- monoclinic IGZO in P2/m, Hf_In-Hf_In associate, Ga and Zn ordered in rows, charge +2, on the In site with 6 O at 2.17 to 2.23 Å, atom: O with 1 Zn at 2.08 Å, 2 Hf at 2.09 to 2.18 Å and 1 In at 2.19 Å, 2.1 Å from the defect: HSE06 ΔSCF on r2SCAN geometries (remark: such values missed their lab check) O 1s binding energy shift with respect to the corresponding site in the pristine bulk 0.72 eV, O 1s core-level shift with respect to the site-averaged pristine bulk value 0.48 eV